First-principles data

Formula, Symmetry, Theory, Formation energy [eV/atom]
lead yttrium gallium chloride (PbYGaCl₆), P4₂nm, r²SCAN+rVV10, -1.81
Ga₂PdPt₂ZnZr₃, Amm2, r2SCAN, -0.94
Au-Zn-Ga compound Au₇Zn₂Ga₂, C2/m, r2SCAN, -0.11
Ti-Rh-Ir-In compound TiRhIrIn, F4̄3m, r2SCAN, -0.68
barium platinum silicide (Ba₂PtSi), P2₁/m, r2SCAN, -0.76
Fe-Pd-Pt compound Fe₂Pd₂Pt₅, C2/m, r2SCAN, -0.19
C₁₆H₁₈OS, P1̄, r²SCAN+rVV10, -0.08
Cu-Ga compound Cu₁₈Ga, R3̄, r2SCAN, -0.02
chromium titanium fluoride (CrTiF₆), I4/mmm, r²SCAN+U, -3.29
C₇H₆Cl₃NO₃, P2₁2₁2₁, r²SCAN+rVV10, -0.39
CsRb2FeCl5, I4/mcm, r²SCAN+U+rVV10, -1.95
Li2YNpF8, I-4, r2SCAN, -3.93
C15 ZrV2, Fd-3m, r2SCAN, 0.06
D019 Fe₃Ga, P6₃/mmc, r2SCAN, -0.09
MgFe2NiC, P4/mmm, r2SCAN, 0.05
Ge₂KLuO₆, C2/c, r2SCAN, -2.44
BiSbS3, C2/m, r²SCAN+rVV10, -0.30
lithium strontium osmium nitride (LiSr₂OsN₄), P2₁/m, r2SCAN, -0.69
BrF₃Tl₂, C2/m, r²SCAN+rVV10, -1.72
N₃SY₄, R3̄m, r2SCAN, -2.04
C5H3AgBrNO3S, C2/c, r²SCAN+rVV10, -0.30
Cl₂Fr₂N₂O₆Pb, I4₁/amd, r2SCAN, -1.14
Sr-Rh-Al compound SrRh₂Al₅, Immm, r2SCAN, -0.71
palladium mercury selenide (Pd₅HgSe), P4/mmm, r2SCAN, -0.23
Na2MoF6, P42/mnm, r²SCAN+U, -2.93
La-Ga-Bi compound La₅Ga₂Bi, I4/mcm, r2SCAN, -0.71
lithium barium technetium hydride (LiBa₂TcH₆), P3̄m1, r2SCAN, -0.55
Cl₈H₂KRe, P1̄, r²SCAN+rVV10, -1.05
La-Pt-Al compound LaPt₂Al₂, I4/mmm, r2SCAN, -1.21
Fe-Pd-Cu compound Fe₂Pd₈Cu, C2/m, r2SCAN, -0.13
C12H20Ca2CuN6O22, P-1, r²SCAN+rVV10, -0.89
CaNbRh2, P4/mmm, r2SCAN, -0.45